Computed values

We ran an independent-particle absorption spectrum (r2SCAN+rVV10, shifted to HSE06's gap) on Ruddlesden-Popper Ba<sub>2</sub>ZrS<sub>4</sub> and found that its double refraction for 589 nm light is 0.024, its real part of the complex refractive index at 589 nm is 2.79 and its calculated optical absorption edge minus bandgap is 0.31 eV. When Ca2VN3 [C2/c] is calculated with an independent-particle absorption spectrum (r2SCAN+rVV10, shifted to HSE06's gap), the double refraction for 589 nm light is 0.099, the real part of the complex refractive index at 589 nm is 2.72 and the calculated optical absorption edge minus bandgap is 0.08 eV. We ran an independent-particle absorption spectrum (r2SCAN, shifted to HSE06's gap) on Hg<sub>2</sub>CdSnF<sub>6</sub> [Pnnm] and found that its double refraction for 589 nm light is 0.214, its real part of the complex refractive index at 589 nm is 1.98 and its calculated optical absorption edge minus bandgap is 0.08 eV. We ran an independent-particle absorption spectrum (r2SCAN, shifted to HSE06's gap) on Ba<sub>2</sub>OTe [P4/nmm] and found that its double refraction for 589 nm light is 0.089, its real part of the complex refractive index at 589 nm is 2.32 and its calculated optical absorption edge minus bandgap is 0.22 eV. We ran an independent-particle absorption spectrum (r2SCAN, shifted to HSE06's gap) on schafarzikite-type zinc antimonite and found that its double refraction for 589 nm light is 0.057, its real part of the complex refractive index at 589 nm is 2.18 and its calculated optical absorption edge minus bandgap is 0.13 eV. We ran an independent-particle absorption spectrum (r2SCAN+rVV10, shifted to HSE06's gap) on RaTeI [P21/c] and found that its double refraction for 589 nm light is 1.882, its real part of the complex refractive index at 589 nm is 3.47 and its calculated optical absorption edge minus bandgap is 0.42 eV. We ran an independent-particle absorption spectrum (r2SCAN+rVV10, shifted to HSE06's gap) on AgI<sub>2</sub> [R-3m] and found that its double refraction for 589 nm light is 0.952, its real part of the complex refractive index at 589 nm is 2.38 and its calculated optical absorption edge minus bandgap is 1.50 eV. When Cd2SnO4 [Pbam] is calculated with an independent-particle absorption spectrum (r2SCAN+rVV10, shifted to HSE06's gap), the double refraction for 589 nm light is 0.009, the real part of the complex refractive index at 589 nm is 2.15 and the calculated optical absorption edge minus bandgap is 0.76 eV. When InTaOBr<sub>4</sub> [C2] is calculated with an independent-particle absorption spectrum (r2SCAN+rVV10, shifted to HSE06's gap), the double refraction for 589 nm light is 1.218, the real part of the complex refractive index at 589 nm is 3.02 and the calculated optical absorption edge minus bandgap is 0.48 eV. When KBa<sub>2</sub>NbS<sub>4</sub>F<sub>2</sub> [P-1] is calculated with an independent-particle absorption spectrum (r2SCAN+rVV10, shifted to HSE06's gap), the double refraction for 589 nm light is 0.106, the real part of the complex refractive index at 589 nm is 2.15 and the calculated optical absorption edge minus bandgap is 0.24 eV. We ran an independent-particle absorption spectrum (r2SCAN+rVV10, shifted to HSE06's gap) on ordered In<sub>0.5</sub>Ga<sub>0.5</sub>Se [P6<sub>3</sub>mc] and found that its double refraction for 589 nm light is 0.050, its real part of the complex refractive index at 589 nm is 2.99 and its calculated optical absorption edge minus bandgap is 0.17 eV. When PtBrCl2 [C2/m] is calculated with an independent-particle absorption spectrum (r2SCAN+rVV10, shifted to HSE06's gap), the double refraction for 589 nm light is 0.450, the real part of the complex refractive index at 589 nm is 3.23 and the calculated optical absorption edge minus bandgap is 0.52 eV. We ran an independent-particle absorption spectrum (r2SCAN+rVV10, shifted to HSE06's gap) on RbInZrBr6 [R3] and found that its double refraction for 589 nm light is 0.057, its real part of the complex refractive index at 589 nm is 2.18 and its calculated optical absorption edge minus bandgap is 0.18 eV. We ran an independent-particle absorption spectrum (r2SCAN, shifted to HSE06's gap) on LuSBr [Pmmn] and found that its double refraction for 589 nm light is 0.143, its real part of the complex refractive index at 589 nm is 2.15 and its calculated optical absorption edge minus bandgap is 0.61 eV. We ran an independent-particle absorption spectrum (r2SCAN, shifted to HSE06's gap) on KCa<sub>4</sub>Ta<sub>3</sub>S<sub>12</sub> [I-42d] and found that its double refraction for 589 nm light is 0.063, its real part of the complex refractive index at 589 nm is 2.35 and its calculated optical absorption edge minus bandgap is 0.05 eV. We ran an independent-particle absorption spectrum (r2SCAN, shifted to HSE06's gap) on CdTc2O8 [P-3m1] and found that its double refraction for 589 nm light is 0.012, its real part of the complex refractive index at 589 nm is 2.01 and its calculated optical absorption edge minus bandgap is 0.04 eV.